When ZnInAsTe in I212121 is calculated with r2SCAN+rVV10, the heat of formation is -0.4 eV atom⁻¹.

We ran r2SCAN+rVV10 on the (310) face of orthorhombic CaRhAs2 in No. 62 and found that its surface formation energy is 1.0 J m-2.

When defect chalcopyrite HgGa2Se4 in No. 82 is calculated with PBEsol, with HSE06's band energies, the relative contribution of acoustic phonons to the resistivity for conduction electrons, to the nearest 5 per cent is 0.00 %, the electron transport lifetime τ_tr is 51 fs, the μ_e (best axis, full e–ph matrix elements) is 610 cm2/V·s, the magnitude of the Seebeck coefficient at an electron concentration of 10¹⁸ cm⁻³ in that model is 240 μV/K, the electron density-of-states effective mass (HSE06) is 0.15 m_0 and the in-plane (basal) mobility of electrons in a uniaxial crystal is 610 cm2/V·s.

We ran r2SCAN on monoclinic Ag3P11 in No. 8 and found that its r2SCAN λ_ep at a hole doping of 0.05 h⁺/atom is 0.599, its r2SCAN ω_ln for hole doping of 0.05 per atom is 11.0 meV, its superconducting critical temperature T_c at a hole doping of 0.05 per atom (anisotropic theory, r2SCAN) is 2.6 K and its superconducting T_c at 0.05 holes/atom (r2SCAN) is 2.3 K.

When monoclinic Sc8C2N3 in No. 12 is calculated with r2SCAN, the density is 3.61 g cm⁻³, the ΔE vs. competing phases is 23 meV per atom, the cohesive energy of the solid is 6.01 eV atom⁻¹ and the density of states at the Fermi level is 0.31 per eV per atom.

When orthorhombic BaAg4Se3 in No. 63 is calculated with strained cells' levels (r2SCAN, without spin-orbit coupling), the hole deformation potential Ξ_h is 2.7 eV.

We ran r2SCAN on orthorhombic LaGeH in No. 63 and found that its heat of formation is -0.9 eV atom⁻¹.

When tetragonal Ba4TiNb9O18 in No. 123 is calculated with r2SCAN, the net magnetization is 0.0 μB per atom.

When monoclinic BaCdIn in No. 12 is calculated with r2SCAN, the V/N is 33 Å³/atom.

We ran r2SCAN on rhombohedral SrCu4As2 in No. 166 and found that its net magnetization is 0.0 μB per atom.

When orthorhombic TiGe in No. 62 is calculated with r2SCAN, the modulus of elasticity in shear is 78 GPa and the Young's modulus (Y) is 197 GPa.

When AgHg2AlSe4 in I-4 (wavelength: 940, thickness: 600, diameter: 5, bias: 1.2, gap: HSE06, bands: hse06) is calculated with a photodiode's simulation (drift-diffusion, with HSE06's gap and carriers and r2SCAN's spectrum), the photodiode f_3dB is 21.99 GHz, the QE at 940 nm is 93 %, the efficiency-bandwidth product is 20.38 GHz and the saturation photocurrent density is 6260.6 A/cm².

When rhombohedral Al3O3N in No. 166 is calculated with Boltzmann equation in the hybrid HSE06, the relative coherence contribution to the lattice thermal conductivity at 300 K (BTE, HSE06) is 1.64 %, the anisotropy factor κ_lat(max)/κ_lat(min) at T = 300 K from the BTE with the HSE06 hybrid functional is 1.10, the lowest directional lattice thermal conductivity at 300 K from the Boltzmann transport equation with HSE06 is 40.28 W/m·K, the average phonon broadening relative to mode frequency at 300 K from the BTE with the HSE06 hybrid functional is 0.67 %, the average κ_L at 300 K (HSE06, BTE) is 41.63 W/m·K and the HSE06 mean lattice thermal conductivity κ_lat at 300 K including boundary scattering in 20 nm grains is 10.9 W/m·K.

When brownmillerite-type Ca2Al2O5 is calculated with r2SCAN, of the electrons alone, at long wavelengths, the Δn is 0.011 and the refractive index (RI) is 1.792.

We ran r2SCAN on tetragonal AgAlTe2 in No. 122 and found that its r2SCAN Boltzmann-transport lattice thermal conductivity κ_l along the best-conducting direction at 300 K is 1.67 W/m·K and its relative increase in r²SCAN κ_lat at T = 300 K on removing phonon-isotope scattering is 0.34 %.

We ran HSE06+D3 on rhombohedral MgCdTeSe in No. 160 and found that its computed bandgap energy is 1.9 eV.

We ran r2SCAN on the (211) face of cubic Mn12Fe17 in No. 217 and found that its surface formation energy is 2.0 J m-2.

We ran r2SCAN on trigonal Ti2NbO6 in No. 162 and found that its density is 4.93 g cm⁻³, its ΔE vs. competing phases is 52 meV per atom, its cohesive energy of the solid is 6.75 eV atom⁻¹ and its density of states at the Fermi level is 0.53 per eV per atom.

When tetragonal SrZnBi2 in No. 139 is calculated with r2SCAN, with independent particles, the film extinction coefficient at 248 nm is 2.77 and the thin-film refractive index (n) at λ = 248 nm is 1.45.

When orthorhombic Nd3Ni2Sn7 in No. 65 is calculated with r2SCAN, the bulk modulus K is 78 GPa.

We ran r2SCAN+rVV10 on monoclinic MgHg2Te3 in No. 9 and found that its conduction-band density of states effective mass is 0.07 m_0, its DOS effective mass m_d* for holes is 1.43 m_0, its minimum energy separation to the next conduction band for states near the CBM is 0.85 eV, its effective electron mass m_n* in the direction of lowest mass is 0.08 m_0, its electron effective mass in the heaviest direction is 0.08 m_0 and its absolute CBM offset between spin channels is 0.00 eV.

When tetragonal Ag2GaAlSe4 in No. 82 is calculated with derived from AMSET without the carriers' screening of phonons (r2SCAN's bands fitted to HSE06's, with spin-orbit coupling), and from the phonons' Boltzmann equation (r2SCAN), the n-type zT_max at 600 K with κ_lat extrapolated from 300 K is 0.552.

We ran r2SCAN on La5As4S in I4/m and found that its modulus of elasticity in shear is 44 GPa and its Young's modulus (Y) is 110 GPa.

We ran r2SCAN+rVV10 on rhombohedral ordered MgTe0.25S0.75 in No. 160 and found that its bulk modulus K is 53 GPa.